Calculated properties

With optB88-vdW, we obtain for NaCl-type TiB a near-Fermi-level density of states (DOS, window half-width ≈ 0.2 eV) of 0.594 states/eV per atom and a mean carrier speed at the Fermi energy of 5.834 10⁵ m/s.
Calculations on AgCuAl (P3m1) (under an applied pressure of 3 GPa) with DFT (LDA) yield a near-Fermi-level density of states (DOS, window half-width ≈ 0.2 eV) of 0.292 states/eV per atom and a mean carrier speed at the Fermi energy of 9.259 10⁵ m/s.
Calculations on Li2PdCd (Fm-3m) (keeping the Li2PdAg lattice) with PBEsol+SOC yield a near-Fermi-level density of states (DOS, window half-width ≈ 0.2 eV) of 0.300 states/eV per atom.
Calculations on ScI2 (Fm-3m) with rev-vdW-DF2 yield a near-Fermi-level density of states (DOS, window half-width ≈ 0.2 eV) of 1.948 states/eV per atom and a mean carrier speed at the Fermi energy of 1.350 10⁵ m/s.